Computed values

With DFT (PBEsol), we obtain for tin incorporated on the rhodium sublattice in a sheet of RhSbS$_{3}$ (1 in every 8 substituted) an energy of substitution of 0.46 eV.